With DFT-PBEsol, we obtain for CuMg2Sc [No. 139] a formation energy of -0.13 eV/atom.

With r2SCAN-L, we obtain for N2Se2Sr5 [No. 12] a hole mass (harmonic mean over directions) of 1.772 m_e.

Calculations on the N_{O} defect (site 1 of 2) in La3LuO6 [No. 148] (1-in-24 replacement) with SCAN+rVV10 (remark: doubtful) yield a calculated widest gap near the Fermi level of 2.193 eV.

With HISS, we obtain for the (110) surface plane of Ag4MgPd5 [No. 123] (4.5 Å thin film) a calculated band gap of 0.00 eV.

Calculations on a thin film exposing the (010) face of NiRb2S2 (ca. 11 Å thick, in the ordered crystal's own setting, outermost S sites occupied by O) with HSE12 yield an ionization potential of 3.10 eV.

Calculations on the Ge_{B} defect (site 1 of 4) in Al3AsB4N6 [No. 160] (doped with 25% germanium) with r2SCAN+SOC yield a density of states within about 0.4 eV of the Fermi level of 0.160 states/eV per atom.

With hybrid DFT (HSE06), we obtain for the V_{As}^{0} defect (site 3 of 6) in Al2As3In [No. 156] (36-site supercell) a calculated widest gap near the Fermi level of 0.363 eV, a calculated gap between filled and empty levels of 0.000 eV and a largest spin moment on one atom of 0.077 μB.

With hybrid DFT (HSE06), we obtain for CrMn3Mo2 [No. 166] a density of states within about 0.4 eV of the Fermi level of 0.804 states/eV per atom.

Calculations on the (010) surface plane of Cu3InO2 [No. 64] (11.0 Å thin film) with MACE-MPA-0 (machine-learned potential) yield a surface energy of 0.16 J/m2.

Calculations on Ag5F8K3 [No. 38] with DFT (r2SCAN) yield a density of 5.303 g/cm³, a mean distance to the nearest neighbour of 2.490 Å, a lattice constant a of 6.202 Å, a lattice constant b of 6.764 Å, a lattice constant c of 12.07 Å and a mean distance from Ag to its 6 nearest neighbours of 2.507 Å.

Calculations on the V_{Zn}^{0} defect (site 2 of 7) in ordered Hg0.125Zn0.875S [No. 156] (48 atoms per supercell, pure elements as reference) with DFT (r2SCAN) yield a formation energy of 4.20 eV.

With hybrid DFT (HSE06), we obtain for the Ni_{V} defect in O4TaV [No. 119] (1-in-5 replacement) a substitution energy of 3.73 eV.

With LAK, we obtain for the (010) surface plane of HfO3Pb [No. 11] (5.1 Å thin film) (remark: doubtful: it includes the strain energy of another functional's geometry) a surface energy of 0.97 J/m2.

Calculations on the Al_{Ni} defect in trirutile NiO6Ta2 (1-in-4 replacement) with DFT-PBEsol yield a net spin moment of the cell of 5 μB and a largest spin moment on one atom of 1.392 μB.

With DFT (LDA), we obtain for the (100) surface plane of AsScY [No. 129] (10.2 Å thin film) a work function of 3.55 eV.

Calculations on As2Ba2Hg [No. 36] with hybrid DFT (HSE06) yield a calculated band gap of 0.63 eV.

Calculations on CsKMg2SbAs [Imm2] with DFT-PBEsol yield a hole mass (harmonic mean over directions) of 0.530 m_e, a shear modulus (Hill average) of 12.77 GPa, a Young's modulus (Hill average) of 31.47 GPa, a highest zone-centre vibration of the computed cell of 290.8 cm⁻¹, an energy of mixing from CsKMg2Sb2 and CsKMg2As2 in the P4mm structure of 8.707 meV/atom and a Poisson's ratio (Hill average) of 0.232.

Calculations on the (100) surface plane of Ag2AlCo3 [No. 12] (16.2 Å thin film) with SOGGA (remark: doubtful: the cells may differ in a second way, such as a distortion that only some of them made, so their differences needn't come from the stated change) yield a density of states within about 0.2 eV of the Fermi level of 0.932 states/eV per atom and a spin polarisation near the Fermi level of -62.58 %.

Calculations on the Pd_{Rh} defect (next to 1 Co and 6 La) in CoLa6PtRh2 [No. 146] (1-in-8 replacement) with optB88-vdW yield a density of states within about 0.4 eV of the Fermi level of 0.733 states/eV per atom.

Calculations on ordered Sn0.25Si1.75C [No. 8] with WC yield a density of states within about 0.4 eV of the Fermi level of 0.242 states/eV per atom.

Calculations on a 2D sheet of BrRhTe [No. 12] (3 monolayers) with HSE06+D3 yield a cleavage energy of 0.26 J/m2.

With PET-OMat-S (machine-learned potential), we obtain for Fe5PdPt4 [No. 123] a formation energy of -0.20 eV/atom.

With MACE-MPA-0 (machine-learned potential), we obtain for a neutral O interstitial in Ga2Al3P5 [I-4m2] (50-atom cell, from the pure elements) a formation energy of -2.01 eV.

Calculations on the (11-20) surface plane of AgAlCu5Pt [No. 160] (10.4 Å thin film) with MS-B86bl yield a density of states within about 0.2 eV of the Fermi level of 0.348 states/eV per atom.